LiLa<sub>2</sub>FeO<sub>6</sub> in R-3, #148, point defect Ag<sub>Li</sub>, 1-in-4 replacement; PBEsol (remark: not the ground state); substitution energy: 4.40 eV
Ca6Zn5Ga in C2/m, Mg substituting for Zn (site 2 of 3), 1 in 15; HSE06; substitution energy: 0.32 eV
Sc<sub>4</sub>CSn<sub>2</sub> in I4/mmm, #139, point defect N<sub>C</sub>, 1-in-5 replacement; SevenNet-0 (machine-learned potential); substitution energy: -2.11 eV
chalcopyrite silver aluminium telluride, point defect P<sub>Ag</sub>, 1-in-8 replacement; HSE06; substitution energy: 2.72 eV